PtAgCu$_{2}$ in Pmm2, no. 25, (110) surface, 6.6 Å thick layer / r²SCAN (remark: doubtful) / electronic density of states near the Fermi level (within about 0.2 eV) 0.359 states/eV per atom
epsilon-Ag$_{3}$Sn / GGA-PBEsol / electronic density of states near the Fermi level (within about 0.2 eV) 0.256 states/eV per atom
NiCu$_{3}$ in R$\bar{3}$m, no. 166 / r²SCAN (remark: doubtful: the cells may be in different spin or electronic states, so their differences needn't come from the stated change) / electronic density of states near the Fermi level (within about 0.2 eV) 0.486 states/eV per atom
SnCuO2 in P4mm, sheet, 2 layers / PBE+D3(BJ) (remark: doubtful) / electronic density of states near the Fermi level (within about 0.2 eV) 0.319 states/eV per atom
L12 Ag3Mg in Pm-3m / GGA-PBE / electronic density of states near the Fermi level (within about 0.2 eV) 0.297 states/eV per atom
ordered Zr$_{0.5}$Ti$_{0.5}$Si in P2$_{1}$/m, no. 11, (100) surface, 5.1 Å thick layer / GGA-PBE / electronic density of states near the Fermi level (within about 0.2 eV) 0.664 states/eV per atom
TiNbSi4 in F222, (110) surface, 8.4 Å film / GGA-PBE / electronic density of states near the Fermi level (within about 0.2 eV) 0.472 states/eV per atom
PtNiGa2 in P4/mmm, (110) surface, 4.2 Å film / GGA-PBE (remark: doubtful) / electronic density of states near the Fermi level (within about 0.2 eV) 0.591 states/eV per atom